Task: estimate the r²SCAN result for the (11-20) surface of SrCuAs (space group P-6m2) (4.2 Å film).
Answer: ⟨d$_{NN}$⟩ 2.521 Å, film thickness measured between the outermost atomic centers 2.023 Å and shortest nearest-neighbor distance 2.277 Å

Task: estimate the r²SCAN result for Ag at the Pd position in PdCu$_7$ (space group Fm$\bar{3}$m, no. 225) (1 out of 4).
Answer: density of states N(E) averaged over approximately E$_F$ ± 0.4 eV 0.270 states/eV per atom

Q: What does r²SCAN give for La2GaAl5 (space group Amm2)?
A: The volume per atom is 22 Å3/atom.

Task: estimate the GGA-PBEsol result for a (110) slab of Y$_4$CoAg (space group C2/c, no. 15) (13.5 Å slab).
Answer: ⟨d$_{NN}$⟩ 2.776 Å, film thickness measured between the outermost atomic centers 11.61 Å and shortest nearest-neighbor distance 2.619 Å